First-principles data

CdCoS2 (P3m1)
functional: DFT (r2SCAN)
magnetization allowing for noncollinear spins: 0.00 T
m_net per magnetic atom (spins free to rotate): 0.00 μB

FeF3 (P6/mmm)
functional: r2SCAN+U
magnetization allowing for noncollinear spins: 0.00 T
stabilisation of the most favourable collinear or non-collinear magnetic structure with respect to FM: 132 meV per magnetic atom